First-principles data

Q: What does DFT (PBEsol) give for the (110) surface plane of Ru₂NiGeSi₂ (P4/mmm, #123) (film thickness 8.4 Å)?
A: The work function is 4.87 eV.

Task: estimate the DFT (PBEsol) result for the (110) surface plane of NbW₃Mo₂ (Imma, #74) (film thickness 4.0 Å).
Answer: work function 4.25 eV